1. La2Fe2O3S2 (space group I4/mmm): HSE E_f -2.39 eV/atom
2. AlTiTa (space group P4/nmm): GGA-PBEsol E_f -0.12 eV/atom
3. RuAl2 (space group Fm-3m): HSE E_f -0.41 eV/atom
4. Pt4ZnGa3Ge4 (space group P-43m): r2SCAN+SOC E_f -0.45 eV/atom